Q: What does r2SCAN give for Rh on Ga's site in zinc-blende GaP (space group F-43m) (charge +2, atom: P with 1 Rh at 2.27 Å and 3 Ga at 2.42 to 2.43 Å, 2.3 Å from the defect)?
A: The Bader charge of P (ground state) is -0.48 e and the change in the Bader charge of P (from the perfect crystal) is 0.32 e.